First-principles data

SiO2 [P3121] (α-quartz structure, in uniaxial strain normal to (11-20), lateral lattice held) was studied in r2SCAN, where its true tensile stress (at 15.8% tensile strain) equals 21.8 GPa, its true tensile stress (at 16.5% tensile strain) equals 23.3 GPa, its true tensile stress (at 18% tensile strain) equals 26.2 GPa, its true tensile stress (at 21% tensile strain) equals 31.5 GPa, its true tensile stress (at 24% tensile strain) equals 36.1 GPa and its true tensile stress (at 27% tensile strain) equals 40.2 GPa.
Within RPBE, W [Im-3m] (in uniaxial strain normal to (111), lateral lattice held) is found to have a true tensile stress (at 36% tensile strain) of 47.4 GPa and a true tensile stress (at 39% tensile strain) of 46.6 GPa.
cubic Ta [Im-3m] (stretched along [111], otherwise unconstrained) was studied in RPBE, where its true tensile stress (at 10% tensile strain) equals 11.8 GPa, its true tensile stress (at 12.5% tensile strain) equals 13.4 GPa, its true tensile stress (at 15% tensile strain) equals 15.7 GPa, its true tensile stress (at 17.5% tensile strain) equals 18.0 GPa and its true tensile stress (at 20% tensile strain) equals 20.1 GPa.
CoSi2 [Fm-3m] (fluorite-type structure, under a constant hydrostatic pressure of 4 GPa, in tension along [111], other stresses relaxed, stress and strain counted from the hydrostatic state) was studied in RPBE (remark: past the first instability in r2SCAN), where its true tensile stress (at 25% tensile strain) equals 31.3 GPa, its true tensile stress (at 27.5% tensile strain) equals 32.9 GPa, its true tensile stress (at 30% tensile strain) equals 33.5 GPa, its true tensile stress (at 32.5% tensile strain) equals 33.4 GPa and its true tensile stress (at 35% tensile strain) equals 32.3 GPa.
Within r2SCAN, cubic Si [Fd-3m] (stretched along [221], otherwise unconstrained) is found to have a true tensile stress (at 1% tensile strain) of 1.82 GPa, a true tensile stress (at 2.5% tensile strain) of 4.44 GPa, a true tensile stress (at 5% tensile strain) of 8.49 GPa, a true tensile stress (at 7.5% tensile strain) of 12.1 GPa, a true tensile stress (at 10% tensile strain) of 15.1 GPa and a true tensile stress (at 12.5% tensile strain) of 17.7 GPa.
orthorhombic TiSi2 [Fddd] (structure type C54, axis convention c > a > b, tensile axis [110], other σij = 0) was studied in PBEsol, where its true tensile stress (at 15% tensile strain) equals 25.3 GPa, its true tensile stress (at 17.5% tensile strain) equals 26.2 GPa, its true tensile stress (at 18.8% tensile strain) equals 26.2 GPa, its true tensile stress (at 19.4% tensile strain) equals 26.3 GPa, its true tensile stress (at 19.7% tensile strain) equals 26.4 GPa and its true tensile stress (at 20% tensile strain) equals 26.1 GPa.
cubic Mo [Im-3m] (stretched along [221], otherwise unconstrained) was studied in PBEsol (remark: past the first instability in r2SCAN), where its true tensile stress (at 22.5% tensile strain) equals 33.8 GPa, its true tensile stress (at 23.5% tensile strain) equals 34.1 GPa, its true tensile stress (at 25% tensile strain) equals 33.7 GPa and its true tensile stress (at 27.5% tensile strain) equals 32.4 GPa.
An ordered alloy with Sb substituting for 1 of 8 N atoms in AlN [P6_3mc] (wurtzite, charge-neutral Al8N7Sb supercell, space group P3m1, uniaxial tension along [0001], other stress components relaxed) was studied in r2SCAN, where its true tensile stress (at 1% tensile strain) equals 3.21 GPa, its true tensile stress (at 2.5% tensile strain) equals 7.85 GPa, its true tensile stress (at 5% tensile strain) equals 14.8 GPa, its true tensile stress (at 7.5% tensile strain) equals 20.3 GPa, its true tensile stress (at 8.8% tensile strain) equals 21.9 GPa and its true tensile stress (at 9.4% tensile strain) equals 22.1 GPa.
Within RPBE, an ordered alloy with Si substituting for 1 of 2 Ge atoms in Ge [Fd-3m] (neutral GeSi supercell, space group F-43m, uniaxial tension along [111], all other stress components relaxed) is found to have a true tensile stress (at 15% tensile strain) of 14.2 GPa, a true tensile stress (at 17.5% tensile strain) of 14.4 GPa and a true tensile stress (at 20% tensile strain) of 14.1 GPa.
Within r2SCAN, cubic BN [F-43m] (stretched along [100], otherwise unconstrained) is found to have a true tensile stress (at 1% tensile strain) of 7.64 GPa, a true tensile stress (at 2.5% tensile strain) of 19.1 GPa, a true tensile stress (at 5% tensile strain) of 37.9 GPa, a true tensile stress (at 7.5% tensile strain) of 56.1 GPa, a true tensile stress (at 10% tensile strain) of 73.7 GPa and a true tensile stress (at 12.5% tensile strain) of 90.3 GPa.
MoSi2 [I4/mmm] (C11b structure, under a constant hydrostatic pressure of 8 GPa, in tension along [001], other stresses relaxed, stress and strain counted from the hydrostatic state) was studied in RPBE (remark: past the first instability in r2SCAN), where its true tensile stress (at 12.5% tensile strain) equals 36.0 GPa, its true tensile stress (at 15% tensile strain) equals 38.4 GPa, its true tensile stress (at 17.5% tensile strain) equals 39.5 GPa, its true tensile stress (at 20% tensile strain) equals 40.0 GPa, its true tensile stress (at 22.5% tensile strain) equals 39.7 GPa and its true tensile stress (at 25% tensile strain) equals 38.8 GPa.
cubic C [Fd-3m] (under uniaxial strain perpendicular to (100), in-plane lattice parameters fixed) was studied in r2SCAN, where its true tensile stress (at 18% tensile strain) equals 156.2 GPa, its true tensile stress (at 21% tensile strain) equals 174.3 GPa, its true tensile stress (at 24% tensile strain) equals 190.4 GPa, its true tensile stress (at 27% tensile strain) equals 204.5 GPa and its true tensile stress (at 30% tensile strain) equals 216.7 GPa.
TiN [Fm-3m] (in tension along [100], other stresses relaxed) was studied in RPBE (remark: past the first instability in r2SCAN), where its true tensile stress (at 10% tensile strain) equals 27.1 GPa, its true tensile stress (at 12.5% tensile strain) equals 28.4 GPa, its true tensile stress (at 15% tensile strain) equals 28.2 GPa and its true tensile stress (at 17.5% tensile strain) equals 27.3 GPa.
Within RPBE, cubic ScAl3 [Pm-3m] (L12-ordered, fully relaxed [110] tensile test) is found to have a true tensile stress (at 1% tensile strain) of 1.58 GPa, a true tensile stress (at 2.5% tensile strain) of 3.63 GPa, a true tensile stress (at 5% tensile strain) of 6.06 GPa, a true tensile stress (at 7.5% tensile strain) of 7.17 GPa, a true tensile stress (at 10% tensile strain) of 7.58 GPa and a true tensile stress (at 12.5% tensile strain) of 8.27 GPa.
cubic AlNi [Pm-3m] (uniaxial tension along [100] superimposed on a constant hydrostatic pressure of 8 GPa, other stress components relaxed, stress and strain relative to the hydrostatic state) was studied in RPBE, where its true tensile stress (at 1% tensile strain) equals 1.04 GPa, its true tensile stress (at 2.5% tensile strain) equals 2.33 GPa, its true tensile stress (at 5% tensile strain) equals 4.06 GPa, its true tensile stress (at 7.5% tensile strain) equals 5.45 GPa, its true tensile stress (at 10% tensile strain) equals 6.69 GPa and its true tensile stress (at 12.5% tensile strain) equals 7.79 GPa.
cubic InP [F-43m] (uniaxial tension along [111] superimposed on a constant hydrostatic pressure of 8 GPa, other stress components relaxed, stress and strain relative to the hydrostatic state) was studied in RPBE, where its true tensile stress (at 15% tensile strain) equals 15.8 GPa, its true tensile stress (at 17.5% tensile strain) equals 17.5 GPa, its true tensile stress (at 20% tensile strain) equals 18.6 GPa, its true tensile stress (at 22.5% tensile strain) equals 19.0 GPa, its true tensile stress (at 25% tensile strain) equals 19.0 GPa and its true tensile stress (at 27.5% tensile strain) equals 18.6 GPa.
cubic Cu [Fm-3m] (uniaxial tension along [100] superimposed on a constant hydrostatic pressure of 8 GPa, other stress components relaxed, stress and strain relative to the hydrostatic state) was studied in r2SCAN (remark: past the first instability in r2SCAN), where its true tensile stress (at 10% tensile strain) equals 12.4 GPa, its true tensile stress (at 12.5% tensile strain) equals 15.9 GPa, its true tensile stress (at 15% tensile strain) equals 19.4 GPa, its true tensile stress (at 17.5% tensile strain) equals 22.6 GPa, its true tensile stress (at 20% tensile strain) equals 25.6 GPa and its true tensile stress (at 22.5% tensile strain) equals 28.1 GPa.
Within RPBE, SiC [P63mc] (4H polytype, in uniaxial strain normal to (0001), lateral lattice held) is found to have a true tensile stress (at 16.5% tensile strain) of 41.9 GPa and a true tensile stress (at 18% tensile strain) of 39.5 GPa.
cubic Ni [Fm-3m] (stretched along [110], otherwise unconstrained) was studied in PBEsol, where its true tensile stress (at 10% tensile strain) equals 11.3 GPa and its true tensile stress (at 12.5% tensile strain) equals 9.56 GPa.
GaAs [F-43m] (in tension along [110], other stresses relaxed) was studied in r2SCAN, where its true tensile stress (at 30% tensile strain) equals 13.6 GPa and its true tensile stress (at 32.5% tensile strain) equals 13.3 GPa.
Within PBEsol, cubic Al [Fm-3m] (uniaxial tension along [111] superimposed on a constant hydrostatic pressure of 4 GPa, other stress components relaxed, stress and strain relative to the hydrostatic state) (remark: past the first instability in r2SCAN) is found to have a true tensile stress (at 32.5% tensile strain) of 15.7 GPa, a true tensile stress (at 35% tensile strain) of 15.8 GPa, a true tensile stress (at 37.5% tensile strain) of 15.7 GPa, a true tensile stress (at 40% tensile strain) of 15.6 GPa and a true tensile stress (at 42.5% tensile strain) of 15.4 GPa.
cubic CaF2 [Fm-3m] (fluorite structure, uniaxial tension along [100], all other stress components relaxed) was studied in PBEsol, where its true tensile stress (at 1% tensile strain) equals 1.44 GPa, its true tensile stress (at 2.5% tensile strain) equals 3.55 GPa, its true tensile stress (at 5% tensile strain) equals 6.95 GPa, its true tensile stress (at 7.5% tensile strain) equals 10.2 GPa and its true tensile stress (at 10% tensile strain) equals 13.4 GPa.
cubic Rh [Fm-3m] (uniaxial tension along [100] superimposed on a constant hydrostatic pressure of 8 GPa, other stress components relaxed, stress and strain relative to the hydrostatic state) was studied in RPBE, where its true tensile stress (at 1% tensile strain) equals 3.17 GPa, its true tensile stress (at 2.5% tensile strain) equals 7.76 GPa, its true tensile stress (at 5% tensile strain) equals 14.9 GPa, its true tensile stress (at 7.5% tensile strain) equals 21.1 GPa and its true tensile stress (at 10% tensile strain) equals 26.2 GPa.
cubic Ru [Fm-3m] (stretched along [100], otherwise unconstrained) was studied in RPBE (remark: past the first instability in r2SCAN), where its true tensile stress (at 22.5% tensile strain) equals 44.0 GPa, its true tensile stress (at 25% tensile strain) equals 43.8 GPa, its true tensile stress (at 27.5% tensile strain) equals 43.4 GPa and its true tensile stress (at 30% tensile strain) equals 42.8 GPa.
Within PBEsol, monoclinic HfO2 [P2_1/c] (monoclinic baddeleyite phase, a < b < c, β = 100°, [10-1] tension, all other stress components relaxed) is found to have a true tensile stress (at 11.2% tensile strain) of 17.5 GPa, a true tensile stress (at 11.9% tensile strain) of 17.3 GPa and a true tensile stress (at 12.5% tensile strain) of 16.1 GPa.
trigonal La2O3 [P-3m1] (A-type structure, in tension along [0001], other stresses relaxed) was studied in RPBE, where its true tensile stress (at 12.5% tensile strain) equals 7.07 GPa and its true tensile stress (at 15% tensile strain) equals 6.20 GPa.
Within PBEsol, Si3N4 [P63/m] (β-Si3N4-type structure, in tension along [0001], other stresses relaxed) is found to have a true tensile stress (at 15% tensile strain) of 47.2 GPa, a true tensile stress (at 17.5% tensile strain) of 50.3 GPa, a true tensile stress (at 20% tensile strain) of 52.2 GPa, a true tensile stress (at 21.3% tensile strain) of 52.2 GPa, a true tensile stress (at 22.5% tensile strain) of 52.2 GPa and a true tensile stress (at 23.2% tensile strain) of 51.9 GPa.
Within r2SCAN, TaN [P-6m2] (WC-type structure, under a constant hydrostatic pressure of 4 GPa, in tension along [2-1-10], other stresses relaxed, stress and strain counted from the hydrostatic state) is found to have a true tensile stress (at 15% tensile strain) of 59.9 GPa, a true tensile stress (at 17.5% tensile strain) of 64.5 GPa, a true tensile stress (at 20% tensile strain) of 67.6 GPa, a true tensile stress (at 22.5% tensile strain) of 69.0 GPa, a true tensile stress (at 25% tensile strain) of 69.1 GPa and a true tensile stress (at 27.5% tensile strain) of 67.1 GPa.
rhombohedral Al2O3 [R-3c] (corundum structure, uniaxial tension along [0001], all other stress components relaxed) was studied in PBEsol (remark: past the first instability in r2SCAN), where its true tensile stress (at 15% tensile strain) equals 55.5 GPa, its true tensile stress (at 17.5% tensile strain) equals 61.1 GPa, its true tensile stress (at 20% tensile strain) equals 63.6 GPa, its true tensile stress (at 21.2% tensile strain) equals 62.9 GPa and its true tensile stress (at 22.5% tensile strain) equals 61.6 GPa.
Within r2SCAN, Ru2Al3 [I4/mmm] (Os2Al3-type structure, in tension along [001], other stresses relaxed) is found to have a true tensile stress (at 1% tensile strain) of 2.36 GPa, a true tensile stress (at 2.5% tensile strain) of 5.47 GPa, a true tensile stress (at 5% tensile strain) of 9.51 GPa, a true tensile stress (at 7.5% tensile strain) of 12.5 GPa, a true tensile stress (at 10% tensile strain) of 14.8 GPa and a true tensile stress (at 12.5% tensile strain) of 16.5 GPa.
Within RPBE, cubic AlRu [Pm-3m] (stretched along [211], otherwise unconstrained) (remark: past the first instability in r2SCAN) is found to have a true tensile stress (at 15% tensile strain) of 22.3 GPa, a true tensile stress (at 17.5% tensile strain) of 22.9 GPa, a true tensile stress (at 20% tensile strain) of 23.0 GPa, a true tensile stress (at 22.5% tensile strain) of 22.8 GPa, a true tensile stress (at 25% tensile strain) of 22.6 GPa and a true tensile stress (at 27.5% tensile strain) of 21.3 GPa.
Within RPBE, tetragonal WSi2 [I4/mmm] (C11b crystal stretched along [100] under a constant background P = −2 GPa, stress and strain given as increments from the hydrostatic state, all other stress increments relaxed to zero) is found to have a true tensile stress (at 1% tensile strain) of 3.57 GPa, a true tensile stress (at 2.5% tensile strain) of 8.53 GPa, a true tensile stress (at 5% tensile strain) of 15.9 GPa, a true tensile stress (at 7.5% tensile strain) of 22.1 GPa, a true tensile stress (at 10% tensile strain) of 27.4 GPa and a true tensile stress (at 12.5% tensile strain) of 31.5 GPa.